Compound & Symmetry & System & Functional & Result \\
\hline
WC & #194 & - & RPA@r2SCAN & ΔE relative to P4/nmm -226.6 meV per atom \\
Ba2CoB2O6 & R-3m & +3.6% biaxial strain in the (0001) plane, other dimensions held & SevenNet-0 (machine-learned potential) & elastic strain energy 29.41 meV per atom; mean in-plane stress σ∥ (positive = tensile) 9.200 GPa \\